columbite-type CdNb2O6 | r2SCAN meta-GGA | directional harmonic mean hole mass ⟨1/mh*⟩⁻¹: 1.959 m_e
SrCaPd2O6 (Amm2), -2.4% uniaxial strain along [010] | DFT (PBEsol) | directional harmonic mean hole mass ⟨1/mh*⟩⁻¹: 2.100 m_e | energy relative to the unstrained structure: 5.849 meV atom⁻¹ | σ_uniaxial (tensile > 0): -6.625 GPa
KInAs (C2/m), on the lattice of RbInAs | r2SCAN meta-GGA | directional harmonic mean hole mass ⟨1/mh*⟩⁻¹: 0.657 m_e | Voigt–Reuss–Hill shear modulus: 11.72 GPa | Young's modulus (Voigt–Reuss–Hill average): 28.78 GPa | Poisson's ratio (Voigt–Reuss–Hill average): 0.228 | longitudinal acoustic velocity (polycrystalline average): 2.963 km/s
hexagonal GaP, +4.5% shear strain between [1-100] and [0001] | GLLB-SC | directional harmonic mean hole mass ⟨1/mh*⟩⁻¹: 0.309 m_e; vs experimental value: unstrained GaP (F-43m): hole mass = 0.5 m_e (mean value)